First-principles data

With r²SCAN, we obtain for a neutral Pt-on-Y antisite in Y2Pt2Bi (P4/mbm) (30-atom cell) an average outward displacement of the defect's nearest neighbors of -0.103 Å and a maximum host-atom displacement of 0.355 Å. With r²SCAN, we obtain for a neutral Pd-on-Ge antisite in HfPdGe (P63mc) (36-atom cell) an average outward displacement of the defect's nearest neighbors of 0.007 Å and a maximum host-atom displacement of 0.199 Å. With r²SCAN, we obtain for a neutral La-on-Ga antisite (site 3 of 3) in La2Pd3Ga4Sn (P-4m2) (30-atom cell) an average outward displacement of the defect's nearest neighbors of 0.167 Å and a maximum host-atom displacement of 0.611 Å. Calculations on v_Ga[0] in Hf2Pd2Cu2InGa (No. 115) (32-atom supercell) with r²SCAN yield an average outward displacement of the defect's nearest neighbors of -0.046 Å and a maximum host-atom displacement of 0.059 Å. With r²SCAN, we obtain for v_As[0] (site 2 of 6) in Ga7PAs6 (No. 8) (28-atom supercell) an average outward displacement of the defect's nearest neighbors of -0.197 Å and a maximum host-atom displacement of 0.619 Å. Calculations on v_Si[0] (8-fold site) in ordered Ru2Ge1.5Si1.5 (No. 5) (40-atom supercell) with r²SCAN yield an average outward displacement of the defect's nearest neighbors of 0.061 Å and a maximum host-atom displacement of 0.702 Å. Calculations on a neutral W vacancy (next to 4 Mo and 4 W) in W3Mo (Fm-3m) (32-atom cell) with r²SCAN yield an average outward displacement of the defect's nearest neighbors of -0.018 Å and a maximum host-atom displacement of 0.027 Å. Calculations on a neutral Ni vacancy (next to 10 Ni) in HfNi11P (C2/m) (26-atom cell) with r²SCAN yield an average outward displacement of the defect's nearest neighbors of -0.073 Å and a maximum host-atom displacement of 0.161 Å. With r²SCAN, we obtain for v_Ge[0] (site 1 of 3) in Pd4PtNiGe3 (No. 1) (27-atom supercell) an average outward displacement of the defect's nearest neighbors of -0.014 Å and a maximum host-atom displacement of 0.307 Å. Calculations on a neutral Tl vacancy (site 2 of 2) in Mg2Tl (P31m) (54-atom cell) with r²SCAN yield an average outward displacement of the defect's nearest neighbors of -0.014 Å and a maximum host-atom displacement of 0.329 Å. Calculations on Nb_Ir[0] in Nb2Mo4IrAl (No. 6) (32-atom supercell) with r²SCAN yield an average outward displacement of the defect's nearest neighbors of 0.029 Å and a maximum host-atom displacement of 0.089 Å. Calculations on v_As[0] in CdSiAs2 (No. 115) (32-atom supercell) with r²SCAN yield an average outward displacement of the defect's nearest neighbors of -0.463 Å and a maximum host-atom displacement of 2.007 Å. With r²SCAN, we obtain for a neutral Ga vacancy (site 1 of 3) in Sr3Ag2Ga7 (C2/m) (36-atom cell) an average outward displacement of the defect's nearest neighbors of -0.019 Å and a maximum host-atom displacement of 0.201 Å. Calculations on a neutral Te-on-Se antisite (site 1 of 3) in Pt3SSe3Te2 (Cm) (27-atom cell) with r2SCAN+D3(BJ) yield an average outward displacement of the defect's nearest neighbors of 0.013 Å and a maximum host-atom displacement of 0.029 Å. Calculations on v_Cs[0] (site 1 of 2) in CsC (No. 157) (36-atom supercell) with PBEsol yield an average outward displacement of the defect's nearest neighbors of 0.271 Å and a maximum host-atom displacement of 0.931 Å. Calculations on v_W[0] in MoWS2Te2 (No. 187) (24-atom supercell) with rev-vdW-DF2 yield an average outward displacement of the defect's nearest neighbors of 0.069 Å and a maximum host-atom displacement of 0.108 Å.